YScSi$_{2}$O$_{7}$ (C2, no. 5) by DFT-PBEsol => mixing energy relative to Sc$_{2}$Si$_{2}$O$_{7}$ and Y$_{2}$Si$_{2}$O$_{7}$ in the C2/m structure -0.378 meV/atom